| Crystal | Space group | Case | Theory | Result |
|---|---|---|---|---|
| Al₃CuIr₂Ru₂(112̄0) surface | R3̄m, #166 | 6.3 Å thick | HSE06 | density of states N(E) averaged over approximately EF ± 0.2 eV 0.532 states/eV per atom |
| VTa₂O₆(010) surface | C2/m, #12 | 3.7 Å thick | r²SCAN | ionization potential 3.78 eV |
| Fe | Fm-3m | (001) surface, 3.4 Å film | LDA | density of states N(E) averaged over approximately EF ± 0.2 eV 1.058 states/eV per atom; spin polarisation near the Fermi level -46.32 % |
| Mg₃SSe₂(100) surface | Immm, #71 | 9.5 Å thick | HSE06 | computed minimum direct band gap 1.905 eV |